Task: estimate the GGA-PBE result for MgSO (space group #160) (remark: doubtful: it includes the strain energy of another functional's geometry).
Answer: formation energy -1.20 eV/atom

Q: What does revPBE+D3(BJ) give for a two-dimensional (2D) nanosheet of Zn2PBr (double layer, interlayer rotation 180°, Br at the Zn top site) (remark: doubtful)?
A: The electron affinity is 3.77 eV.

Q: What does LDA (VWN) give for NiPtPd2Si4 (space group #6) ((1,1) superlattice)?
A: The density of states within about 0.4 eV of the Fermi level is 0.284 states/eV per atom.

Q: What does r2SCAN meta-GGA give for BaSrHf2O6 (space group Fm-3m)?
A: The lattice constant a is 8.271 Å, the density is 7.958 g/cm³, the mean distance to the nearest neighbour is 2.239 Å and the mean distance from Hf to its 6 nearest neighbours is 2.068 Å.

Task: estimate the GGA-PBEsol result for In2GaAlAs2P2 (space group #8) ((4,4) superlattice).
Answer: volume 24.0 Å³/atom

Q: What does GGA-PBE give for NiFe2Co (space group #187)?
A: The density is 8.359 g/cm³, the mean distance to the nearest neighbour is 2.510 Å, the lattice constant a is 2.510 Å, the lattice constant c is 8.348 Å and the mean distance from Ni to its 12 nearest neighbours is 2.519 Å.

Task: estimate the GGA-PBE result for ScAlIn2N4 (space group #13) ((2,2) superlattice).
Answer: shear modulus (Hill average) 107.7 GPa, Young's modulus (Hill average) 270.8 GPa and hole mass (harmonic mean over directions) 0.479 m_e

Q: What does WC give for CuAuAgIn (space group P4/mmm) (2 + 2 superlattice)?
A: The volume is 16.7 Å³/atom.

Task: estimate the GGA-PBE result for SrMgZnN2 (space group #10) ((1,1) superlattice).
Answer: formation energy -0.50 eV/atom

Q: What does r2SCAN meta-GGA give for NbMoSe4 (space group P-6m2)?
A: The density of states within about 0.4 eV of the Fermi level is 0.374 states/eV per atom.

Q: What does GGA-PBEsol give for Li2ZnO2 (space group #164)?
A: The volume is 8.7 Å³/atom.

Task: estimate the r²SCAN+D3(BJ) result for a two-dimensional (2D) nanosheet of indium(II) sulfide (InS) (remark: doubtful: it includes the strain energy of another functional's geometry).
Answer: formation energy -0.71 eV/atom